First-principles data

- Hg3Zn5Se8 (Pm), +1% biaxial strain in the (001) plane: DFT-PBE lattice constant a 7.340 Å, lattice constant b 4.224 Å, lattice constant c 13.88 Å, density 6.113 g/cm³, mean distance to the nearest neighbour 2.532 Å, shortest distance from Se to its first shell of neighbours 2.471 Å
- tungsten trisulfide (WS<sub>3</sub>) (P4/nmm): revPBE (remark: doubtful: it includes the strain energy of another functional's geometry) formation energy -0.1 eV/atom